Simulation summary

| compound | space group | case | theory | result |
|---|---|---|---|---|
| AgAuF4 | I4/mcm, #140 | ε_biax = +2% in the (001) plane | DFT-PBEsol | energy relative to the unstrained structure 1.370 meV/atom; average in-plane stress (σxx + σyy)/2 (tensile > 0) 1.042 GPa |
| KSn2Cl5 | I4/mcm, #140 | under 1 GPa | DFT (LDA) | directional harmonic mean hole mass ⟨1/mh*⟩⁻¹ 1.058 m₀ |